Formula	Case	Method	Remark	Result
V_O–2H complex near the interface of a-Al2O3 on a-InGa3Zn2O8	z = 1.1 Å into amorphous InGa3Zn2O8, with z = 0 at interface 1	r2SCAN	one site in one model; the glass itself may hold the carrier; the passivant doesn't stay bonded at the defect; includes a wider rearrangement of the stack; the same calculation in HSE06 missed its lab check	trap energy ET − EV for the +4/+2 transition, with respect to the a-InGa3Zn2O8 valence band 1.44 eV
Ga vacancy plus added H near the amorphous HfO2/amorphous InGa3Zn2O8 interface	z = 3.0 Å into amorphous InGa3Zn2O8, with z = 0 at interface 1	HISS	one site in one model; the passivant doesn't stay bonded at the defect; includes a wider rearrangement of the stack; its depth differs with its charge; the same calculation in HSE06 missed its lab check	trap energy ET − EV for the +1/-2 transition, with respect to the a-InGa3Zn2O8 valence band 2.47 eV